Fm-3m PtSn2(111) on P-3m1 SrMg2N2(0001) | r²SCAN+rVV10 with HSE06 band edges (remark: this method failed a lab check: a barrier's change between two metals on one substrate) | electron barrier height: 1.61 eV | hole barrier height: 1.33 eV
hexagonal Ru(10-10) contact to cubic GaP(100) | r²SCAN+rVV10 with HSE06 band edges (remark: this method failed a lab check: a barrier's change between two metals on one substrate) | electron barrier height: 1.53 eV | hole barrier height: 0.684 eV
P21/c MoO2(10-1) on P42/mnm Bi2MgO6(101) | r²SCAN+rVV10 with HSE06 band edges (remark: this method failed a lab check: a barrier's change between two metals on one substrate) | electron barrier height: -1.05 eV | hole barrier height: 2.11 eV
cubic Cu₃Au(111) contact to orthorhombic Sr₂Si(100) | r²SCAN+rVV10 with HSE06 band edges (remark: this method failed a lab check: a barrier's change between two metals on one substrate) | electron barrier height: 0.0236 eV | hole barrier height: 0.768 eV
fcc Pb(100) contact to orthorhombic SrN₆(113), lattice match 2 | r²SCAN+rVV10 with HSE06 band edges (remark: this method failed a lab check: a barrier's change between two metals on one substrate) | electron barrier height: 1.96 eV | hole barrier height: 2.95 eV
Ti/AlGaAs₂(001) contact | r²SCAN with HSE06 band edges (remark: this method failed a lab check: a barrier's change between two contacts on one III–V crystal; this method failed a lab check: a barrier's change between two nitrides or other such compounds on Si or Ge) | electron barrier height: 0.734 eV | hole barrier height: 1.01 eV
monolayer WSSe (S side down) on W(110) | r²SCAN+rVV10 with HSE06 band edges (remark: this method failed a lab check: a barrier's change between two contacts, against spectra) | electron barrier height: 0.655 eV | hole barrier height: 1.28 eV
Ga(010) on La2SiO5(100) (X1 oxyorthosilicate structure) | r²SCAN+rVV10 with HSE06 band edges | electron barrier height: 2.34 eV
Ta/Si(001) contact | r²SCAN with HSE06 band edges | electron barrier height: 0.366 eV | hole barrier height: 0.753 eV; vs experiment: Ta on Si: Schottky barrier for electrons = 0.59 eV (n-type Si, contact is silicide formed by reaction of the metal)
TaN(10-10) [P-6m2] contact to cubic ZrO₂(110), lattice match 2 | r²SCAN+rVV10 with HSE06 band edges (remark: this method failed a lab check: a barrier's change between two metals on one substrate) | electron barrier height: 1.54 eV | hole barrier height: 3.45 eV
cubic TiN(100) contact to trirutile MgTa₂O₆(100) | r²SCAN+rVV10 with HSE06 band edges (remark: this method failed a lab check: a barrier's change between two metals on one substrate) | electron barrier height: 0.273 eV | hole barrier height: 4.17 eV
bcc Mo(110) contact to monoclinic SrGa₄O₇(001) | r²SCAN+rVV10 with HSE06 band edges (remark: this method failed a lab check: a barrier's change between two metals on one substrate) | electron barrier height: 0.676 eV | hole barrier height: 3.70 eV